First-principles data

r2SCAN+rVV10 gives Ir3ThSi2 (space group #191) a formation energy per atom of -0.99 eV/atom.